First-principles data

At the r²SCAN ΔSCF on r²SCAN+rVV10 geometries level, a surface Ir atom (bonded to H, O and 9 Ir; 1.2 Å below the adsorbate-free surface's top heavy atom; one of 2 alike) beside reacted SiH3(NMe2) (split into C2H7NSi (on Ir and O), H (on Ir) and OH (with O from the slab, with no bond to the surface)) on Ir(111), with a quarter layer of O in fcc hollows (2×2) (coverage 0.98 per nm²) (remark: its lab check passed, but had no case like this; other products may be lower) shows an Ir 4f7/2 core-level binding energy relative to E_F (calibrated against one experimental peak) of 60.67 eV, an Ir 4f7/2 relative binding energy (substrate line set to zero) of -0.14 eV, an initial-state Ir 4f7/2 chemical shift referenced to the substrate signal of -0.16 eV and a ΔBE_final(Ir 4f7/2) vs. substrate peak of 0.02 eV.